Simulation summary

| compound | case | functional | remark | result |
|---|---|---|---|---|
| CH3CH2OH* → CH3CH2O* + H* on Ru(0001) with 0.6 p-cymene molecules per nm² preadsorbed | 1.59 nm² cell, cymene: p-cymene | r²SCAN+rVV10//rev-vdW-DF2 | not checked against measurements | surface reaction energy ΔE, each adsorbate in its own cell -0.78 eV |
| amorphous-phase Al2SiO5 | reaction Al-O + H2 → Al-H + H-O of one molecule with one Al-O bond, one bond chosen as representative, 1.76 Å long, coordination 4 O at the attacked Al and 3 Al at the leaving O, angles to the bond at that O 114° and 128° | r²SCAN on r²SCAN+rVV10 geometries | the same calculation in r2SCAN+rVV10 missed its lab check on reaction energies; a learned potential made the glass; the search is unsure in glasses with a metal; the attacked bond doesn't fully break | energy of reaction from the separated gas molecule and glass, negative when energetically favored 2.19 eV |
| splitting of surface-bound CH4 into surface-bound CH3 and H on the Al/Co-terminated (110) face of CoAl already carrying 4.4 AlCl adsorbates per square nanometer | supercell area of 0.91 nm² | RPBE//rev-vdW-DF2 | not checked against measurements; the program warned about an electronic state | surface reaction energy ΔE, each adsorbate in its own cell 0.09 eV |
| the reaction Al(dmap)Cl2* → Al(dmap)Cl* + Cl* on Al/Cu-terminated θ-CuAl2(101) | dmap: 1-dimethylamino-2-propoxide | r²SCAN+rVV10//rev-vdW-DF2 | this method puts whole depositions too far uphill | surface reaction energy ΔE, each adsorbate in its own cell -0.23 eV |
| elementary step SiH2Br2* → SiH2Br* + Br* on the Si-terminated ZrSi2(021) surface, axes c < a < b | - | RPBE//rev-vdW-DF2 | not checked against measurements | surface reaction energy ΔE, each adsorbate in its own cell -1.42 eV |
| amorphous-phase SrTiO3 | reaction Ti-O + NH3 → Ti-NH2 + H-O of one molecule with one Ti-O bond, at one 1.92 Å bond picked as typical, with the attacked Ti bonded to 5 O, and the leaving O to 3 Ti and 2 Sr at angles of 84°, 92°, 102° and 114° to the bond | PBE0-D3(BJ) on r²SCAN+rVV10 geometries | the same calculation in r2SCAN+rVV10 missed its lab check on reaction energies; a learned potential made the glass; other bonds change too; the search is unsure in glasses with a metal; the attacked bond doesn't fully break | energy of reaction from the separated gas molecule and glass, negative when energetically favored 0.96 eV |
| decomposition of surface-bound CH3CH2OH to surface-bound CH2CH2OH and H on Ir(111) with 7.8 coadsorbed Cl atoms per nm² | supercell area of 1.03 nm² | rev-vdW-DF2 | not checked against measurements; the layer rearranges into a higher form than its reference, and a lower one may exist; the search may have missed a lower arrangement of the layer | surface reaction energy ΔE, each adsorbate in its own cell 0.89 eV |
| the reaction Hf(MeCp)2(CH3)* → Hf(MeCp)(CH3)* + (MeCp)* on Si-terminated HfSi(210) (axes b < c < a) | - | rev-vdW-DF2 | this method puts whole depositions too far uphill | surface reaction energy ΔE, each adsorbate in its own cell -0.48 eV |